According to GGA-PBEsol, a substitutional Pt atom (Pt_{Si}) in Si (defect charge +1, spin magnetic moment 1 μB) (remark: rough, as its electronic state depends on the k-points) has a nearest-neighbor Pt–Si distance of 2.34 Å, a k_stretch(Pt–Si) for the nearest Si of 8.6 eV/Å², a Pt–Si distance (2nd to 4th nearest Si atoms) of 2.35 Å and a radial force constant kr between Pt and each of the 2nd to 4th closest neighbouring Si atoms of 7.8 eV/Å².
According to GGA-PBEsol, a Pt dopant on a C site (Pt_{C}) in 3C-SiC (charge-neutral) (remark: from a small supercell, whose images affect the defect strongly) has a Pt–Si interatomic distance (3 closest Si neighbours) of 2.26 Å, a spring constant along the Pt–Si axis for each of the 3 nearest Si atoms of 13.3 eV/Å², an interatomic distance r(Pt–Si) to the 4th closest Si atom of 2.29 Å and a Pt–Si stretching force constant for the 4th nearest Si atom of 12.7 eV/Å².
According to r²SCAN, a Pt dopant on a Ge site (Pt_{Ge}) in zinc-blende GeSi (ordered model, charge q = 0) (remark: rough, as its electronic state depends on the k-points) has a Pt–Si interatomic distance (3 closest Si neighbours) of 2.33 Å and an interatomic distance r(Pt–Si) to the 4th closest Si atom of 2.34 Å.